| formula | space group | functional | result |
|---|---|---|---|
| Ag2PuF6 | Immm, orthorhombic | r2SCAN+U | absolute local spin moment on Pu including SOC 3.41 μ_B; total spin moment (SOC included) 3.85 μB per formula unit |
| CmCoH4 | Cmcm, orthorhombic | r2SCAN meta-GGA | size of the spin moment μ_S per curium atom with spin-orbit interaction included 6.13 μ_B; absolute local spin moment on Co including SOC 1.29 μ_B |